Simulation summary

compound	space group	functional	bulk modulus B [GPa]
Sr<sub>4</sub>Br<sub>7</sub>Cl	Pm	PBEsol	20
Al<sub>4</sub>P<sub>2</sub>AsSb	R3m	PET-OMAD-S (machine-learned potential)	68
Ru-Zn compound Ru<sub>3</sub>Zn	Pmmm	SevenNet-0 (machine-learned potential)	249
Li<sub>3</sub>AgGe<sub>2</sub>O<sub>6</sub>	P2<sub>1</sub>	SevenNet-0 (machine-learned potential)	64
Ti-V-Ir compound TiV<sub>2</sub>Ir	P4<sub>2</sub>/mmc	PET-OMat-S (machine-learned potential)	212
titanium tantalum carbide Ti<sub>2</sub>TaC<sub>2</sub>	C2/c	MACE-MPA-0 (machine-learned potential)	205
Y-Au-Ga compound Y<sub>3</sub>Au<sub>2</sub>Ga	P4/mmm	PBEsol	87
tungsten molybdenum silicide W<sub>2</sub>MoSi	P4<sub>2</sub>/mmc	PBEsol	287